{"formula": "NdFeCoGe2", "sg": "I-4m2", "xc": "DFT-PBEsol", "magnetic moment [μB/atom]": 0.7}
{"formula": "BaCaHf2O6", "sg": "Pmm2", "case": "at 2 GPa", "xc": "DFT-PBEsol", "cell volume per atom [Å³ per atom]": 14}
{"formula": "LiSbS2", "sg": "R-3m", "xc": "PBE+D3", "m_h* (harmonic average over directions) [m_0]": 0.842, "polycrystalline shear modulus in the Voigt-Reuss-Hill approximation [GPa]": 30.91, "aggregate Young's modulus Y (VRH) [GPa]": 76.37, "C11 [GPa]": 102.3, "C12 [GPa]": 30.17}
{"formula": "HfTi3Si4", "sg": "Pm", "case": "-3% biaxial strain in the (001) plane", "xc": "DFT (LDA)", "cell volume per atom [Å³ per atom]": 14}
{"formula": "Si2GeSn", "sg": "Pmm2", "case": "+2% biaxial strain in the (001) plane", "xc": "DFT-PBE", "calculated energy band gap [eV]": 0.0}
{"formula": "Lu2VCrO6", "sg": "P4/mmm", "xc": "DFT-PBE", "cell volume per atom [Å³ per atom]": 11}
{"formula": "CuCoPtNi", "sg": "Pmmm", "xc": "DFT-PBEsol", "magnetic moment [μB/atom]": 0.7}
{"formula": "NaLaTi2O6 (sodium lanthanum titanate)", "sg": "Amm2", "xc": "DFT (LDA)", "calculated direct band gap [eV]": 2.117}